First-principles data

- monoclinic ZrO<sub>2</sub>, zinc-on-zirconium substitution (Zn<sub>Zr</sub>), net charge -2 e: GGA-PBEsol d<sub>NN</sub>(Zn–O) 2.00 Å, Zn–O stretching force constant for the nearest O atom 4.1 eV/Å², d(Zn–O) for the 2nd closest O atom 2.05 Å, k<sub>stretch</sub>(Zn–O) for the 2nd closest O atom to Zn 2.1 eV/Å², d(Zn–O) for the 3rd nearest O atom 2.15 Å, Zn–O stretching force constant for the 3rd nearest O atom 0.2 eV/Å²
- rutile SnO<sub>2</sub> (#136), zinc-on-tin substitution (Zn<sub>Sn</sub>), net charge -2 e: HSE shortest Zn–O distance around Zn (×2) 2.09 Å, Zn–O stretching force constant for the 2 nearest O neighbors 2.1 eV/Å², distance from Zn to each of its 3rd to 6th closest O neighbors 2.12 Å, Zn–O bond-stretching force constant k (3rd–6th closest O atoms) 1.5 eV/Å²
- bixbyite In<sub>2</sub>O<sub>3</sub>, zinc interstitial (Zn<sub>i</sub>), net charge +2 e: GGA-PBEsol shortest Zn–O distance around Zn (×3) 2.09 Å, Zn–O stretching force constant for the 3 nearest O neighbors 2.4 eV/Å², distance from Zn to each of its 4th through 6th closest O neighbors 2.33 Å, radial spring constant between zinc and the 4th to 6th closest oxygen atoms -0.8 eV/Å², d<sub>NN</sub>(Zn–In) 2.59 Å, Zn–In stretching force constant for the nearest In atom 5.9 eV/Å²
- wurtzite BeO (#186), zinc-on-beryllium substitution (Zn<sub>Be</sub>), neutral charge state: GGA-PBEsol shortest Zn–O distance around Zn (×3) 1.87 Å, Zn–O stretching force constant for the 3 nearest O neighbors 12.2 eV/Å², interatomic distance r(Zn–O) to the 4th closest O atom 1.88 Å, spring constant along the line from zinc to the 4th closest oxygen atom 11.4 eV/Å²
- ZnInGaO<sub>4</sub> (#160), ordered structure model: HSE d<sub>NN</sub>(Zn–O) 1.98 Å, Zn–O stretching force constant for the nearest O atom 5.2 eV/Å², zinc–oxygen separation for the 2nd through 4th closest neighboring oxygen atoms 2.00 Å, k<sub>stretch</sub>(Zn–O) for the 2nd–4th closest O atoms to Zn 4.9 eV/Å², interatomic distance r(Zn–O) to the 5th closest O atom 2.54 Å, spring constant along the line from zinc to the 5th closest oxygen atom -0.8 eV/Å²
- α-Al<sub>2</sub>O<sub>3</sub>, zinc-on-aluminum substitution (Zn<sub>Al</sub>), net charge -1 e: r²SCAN shortest Zn–O distance around Zn (×3) 1.94 Å, Zn–O stretching force constant for the 3 nearest O neighbors 8.1 eV/Å², distance from Zn to each of its 4th through 6th closest O neighbors 2.19 Å, radial spring constant between zinc and the 4th to 6th closest oxygen atoms 1.1 eV/Å²